DFT results

At the LAK on r2SCAN geometries level, an In atom (neighbours O at 2.06, 2.09, 2.13, 2.18 and 2.27 Å; nearest metal Ga at 2.95 Å; 5.28 Å from the defect) at an O vacancy holding one H (charge 0; as H on metal; the missing O was bonded to 2 In and 1 Zn; nearest metals In at 1.9 Å, In at 2.2 Å, Zn at 2.4 Å, Ga at 3.4 Å and Ga at 3.6 Å) in amorphous InGaZnO4 (remark: not checked against measurements; a learned potential made the glass; it may ionize in a larger cell; the isotropic part lacks core polarization; this form is never the stable one in HSE06) shows an isotropic ¹¹⁵In hyperfine coupling of 82.0 MHz, a principal ¹¹⁵In hyperfine value (smallest in size) of 80.0 MHz, a principal ¹¹⁵In hyperfine value (middle in size) of 81.0 MHz and a principal ¹¹⁵In hyperfine value (largest in size) of 85.0 MHz.